Computed values

LAK on r2SCAN geometries gives a Ga atom (bonded to 4 O; 2.47 Å from the defect) at interstitial H (charge +1; as a hydroxyl; nearest metals Ga at 2.5 Å, Ga at 2.6 Å, Zn at 2.6 Å, In at 2.7 Å and Ga at 2.9 Å) in a-InGaZnO4 at a low density of 5.24 g/cm³ (remark: such values missed their lab check; a learned potential made the glass) a ⁷¹Ga quadrupolar coupling constant C_Q of 12.5 MHz.
r2SCAN gives an O atom (bonded to 2 In and 1 Ga at 1.82 to 2.15 Å) (the higher in coupling of 2 such) in amorphous In-Ga oxide (In:Ga = 1:2) (defect-free, quenched sample 2) (remark: such values missed their lab check; a learned potential made the glass) a NQCC C_Q for ¹⁷O of 4.83 MHz and an asymmetry parameter η of the electric field gradient tensor of 0.50.
r2SCAN+rVV10 predicts that the Ag_4 cluster on H-terminated 4H-SiC(0001) (one H per top-layer Si atom) (lowest-energy structure found, unreacted with the surface) (remark: this method missed its lab check) has a per-atom dissociation energy of the supported cluster into isolated adatoms of 1.13 eV, a reaction energy for cluster(N) → cluster(N−1) + isolated adatom, all adsorbed of 1.82 eV, an energy per atom above the bulk-metal reference of 1.67 eV, a binding energy per atom relative to free atoms (positive = bound) of 1.50 eV and a dissociation energy into adsorbed 2-atom and 2-atom clusters of 1.18 eV.
r2SCAN gives shear displacement of 1/2[1-10] across the (110) slip plane in cubic hafnium mononitride (Fm-3m) (εxx = εyy = +2%, with x and y in the plane) a magnitude of the slip displacement vector of 3.264 angstrom.
HSE06 predicts that F on Se's site in free-standing monolayer 1T-SnSe2 (remark: depends on the cell's size; not checked against measurements) has a neutral-state formation energy with gaseous F2 and solid selenium as the reference phases of -2.17 eV.
r2SCAN+rVV10//rev-vdW-DF2 predicts that atomic Sc adsorbed on Sc/Si-terminated ScSi(010) (axes c < a < b) (remark: the same calculation in rev-vdW-DF2 missed its lab check; the program warned about an electronic state) has a ΔEf (reference: Sc(s)) of 1.45 eV.
r2SCAN+rVV10//rev-vdW-DF2 predicts that the reaction Al(CH3CH(CH2)CH3)3* → Al(CH3CH(CH2)CH3)2* + CH3CH(CH2)CH3* on Al-terminated Al3Ti(110) (remark: the same calculation in rev-vdW-DF2 missed its lab check) has a transition-state energy relative to the adsorbed reactant of 0.06 eV and an Ea,app (from the gas-phase reactant) of -1.09 eV.
r2SCAN+rVV10 gives the reaction Mo(MeCp)(CO)2(NO) → O* + C8H7MoNO2* (Mo(MeCp)(CO)2(NO) = dicarbonyl(methylcyclopentadienyl)(nitrosyl)molybdenum) on bare TiN(100) (1.16 nm² cell) a Bader partial charge on the reacting Ti atom in the transition-state structure of 2.00 e, a Bader partial charge on the reacting N atom in the transition-state structure of -0.88 e and a Bader partial charge on the reacting O atom in the transition-state structure of -0.86 e.
r2SCAN ΔSCF gives a Pd substitutional on Al (Pd_Al) in corundum (aluminium oxide) (charge +1, atom: Al with 6 O at 1.82 to 2.04 Å, 2.7 Å from the defect) (remark: such values missed their lab check, which had only other elements) an Al 2p core-level shift relative to the perfect crystal of 0.68 eV, an initial-state contribution to the Al 2p core-level shift relative to the perfect crystal of 0.74 eV and a final-state contribution to the Al 2p core-level shift relative to the perfect crystal of -0.06 eV.
HSE06 on r2SCAN+rVV10 geometries predicts that Gd,Nb:HfO2, orthorhombic Pbcn, 6.25% Gd + 6.25% Nb on cation sites (0 GPa, Hf28Gd2Nb2O64 quasirandom supercell, single configuration) (remark: not checked against measurements; 4f levels left out) has a top of the occupied states relative to that of the polar Pca2_1 phase, anion-aligned of -0.35 eV and a CBM relative to the polar Pca21 phase's CBM, anion-aligned of 0.15 eV.
transition-state theory on rev-vdW-DF2//r2SCAN+rVV10 gives the reaction O-H* + (O)2Hf(NMe2)2* → (O)3Hf(NMe2)* + HNMe2 (later ligand exchange; following O-H* + Hf(NMe2)4 → O-Hf(NMe2)3* + HNMe2 and then O-H* + O-Hf(NMe2)3* → (O)2Hf(NMe2)2* + HNMe2; the grafted Hf is bonded to three O of the surface) on hydroxylated monoclinic HfO2(001) with 7.6 bridging OH/nm² (1.06 nm² supercell) (remark: r2SCAN+rVV10 missed its lab check on barriers; may be largely strain) a base-10 logarithm of the barrier-crossing rate constant in s⁻¹ at 100 °C of 7.0, a base-10 logarithm of the barrier-crossing rate constant in s⁻¹ at 200 °C of 8.4, a base-10 logarithm of the barrier-crossing rate constant in s⁻¹ at 300 °C of 9.4 and a base-10 logarithm of the barrier-crossing rate constant in s⁻¹ at 400 °C of 10.0.
ωB97M-V//ωB97X-D3(BJ) predicts that the gas-phase dissociation CoCl2(NMe3)⁺ (in loosely held pieces) → CoCl2⁺ + NMe3 (remark: not checked against measurements; a ground state's spin is unsure) has a ΔE of dissociation at 0 K of 3.30 eV.
r2SCAN+rVV10 gives C-doped orthorhombic Pbcn Hf0.5Zr0.5O2 with 6.25% of cation sites doped (0 GPa, Hf15Zr15C2O64 quasirandom supercell, single configuration) (remark: not checked against measurements) a calculated E_gap (counting any defect levels) of 4.59 eV.
optB88-vdW//rev-vdW-DF2 gives SiH2* on NiSi(010) (Ni/Si termination, cell with b < a < c) (remark: the same calculation in rev-vdW-DF2 missed its lab check) a formation energy (reference species: SiH4(g), H2(g)) of -1.03 eV.
r2SCAN predicts that complex of one oxygen vacancy and 2 fluorine atoms near the a-Al2O3/a-InGaZnO4 interface (0.6 angstroms inside the Al2O3 (amorphous) from interface 1) (remark: one site in one model; shallow levels aren't counted; includes a wider rearrangement of the stack) has a charge state stable throughout the band gap of amorphous InGaZnO4 of 0.00 e.
RPBE gives Ir self-diffusion in bulk fcc Ir (remark: the same calculation in r2SCAN missed its lab check) a migration barrier of the Ir vacancy of 2.49 eV and a migration barrier of the Ir self-interstitial of 0.10 eV.
PBE0-D3(BJ) gives the gas-phase reaction Al(C2H5)I2 → Al(C2H5)I + I (remark: not checked against measurements) a molar enthalpy of reaction at 298 K of 333.0 kJ/mol and a reaction entropy ΔS at T = 298 K and p = 1 bar of 145 J/(mol K).
HSE06-D3//r2SCAN+rVV10 predicts that Zr(NEtMe)4 adsorbed on fluorinated monoclinic ZrO2(-111), with 18.0 F per nm² (coverage 0.75 per nm², intact) (remark: not checked against measurements; the surface is metastable, as it has a lower form; a bond of the surface opens) has an E_slab+ads − E_slab − E_ads,free of -2.36 eV.
RPBE on r2SCAN geometries gives the twin-like I3 (T2) stacking fault on (0001) planes in hexagonal magnesium metal (P6_3/mmc) (remark: not checked against measurements) a planar fault energy of 38.3 mJ/m².
r2SCAN gives O bound to the N vacancy in tetragonal AlTiN2 (I4_1/amd) (O coordination: 3 Al + 3 Ti) an O Bader charge of -1.62 e and a Bader atomic volume of oxygen of 11.3 Å^3.
r2SCAN gives an interstitial As atom (As_i) in zinc blende GeSi a Q_Bader(As), q = +1 of -0.44 e, a Q_Bader(As), q = 0 of -0.51 e and a Q_Bader(As), q = -1 of -0.95 e.
ωB97M-V//ωB97X-D3(BJ) gives gaseous OsMe4 (name: tetramethylosmium) an Os 5d component of the MO hosting the attached electron after geometry relaxation of the anion of 70 %, a C 2p component of the MO hosting the attached electron after geometry relaxation of the anion of 19 %, a H 1s component of the MO hosting the attached electron after geometry relaxation of the anion of 6 % and a root-mean-square orbital radius r_rms of the excess electron (relaxed anion) of 1.7 angstrom.
harmonic transition-state theory on optB88-vdW//rev-vdW-DF2 gives the reaction Rh(acac)3* → Rh(acac)2* + acac* on Rh(111) precovered with 3.8 NH per nm² (1.57 nm² cell, acac: acetylacetonate) (remark: the same calculation in rev-vdW-DF2 missed its lab check on clean surfaces' barriers; only an estimate, as no saddle converged; may be too fast, as any rise to the separated fragments isn't counted) a base-10 logarithm of the forward reaction rate constant in s⁻¹ at 200 °C of 0.3, a base-10 logarithm of the forward reaction rate constant in s⁻¹ at 300 °C of 2.6 and a base-10 logarithm of the forward reaction rate constant in s⁻¹ at 400 °C of 4.2.
optB88-vdW//r2SCAN+rVV10 predicts that bis(ethylcyclopentadienyl)ruthenium adsorbed on a full inhibitor layer of butanethiol (bound by BuSH → C4H9S* + ½ H2; 5.7 per nm²), less one molecule per cell, on bare Ru(0001) (1.57 nm² cell) (remark: not checked against measurements) has an adsorption energy for molecular (undissociated) adsorption, negative if favourable of -0.92 eV.